formula, symmetry, system, method, remark, ideal work of separation to form two relaxed surfaces [J m-2]
Cu, Fm-3m, "cleavage through a sheet of Ni on Cu sites in the (100) plane, 3.92 Ni per nm² or 1 per 4 primitive cells of the plane, neutral cell, cut between atomic planes 1.79 Å apart", PBEsol on rescaled r²SCAN geometries, not checked against measurements, 3.88